Computed values

gallium orthotantalate (GaTaO4) in #7; HSEsol; volume 10.0 Å³/atom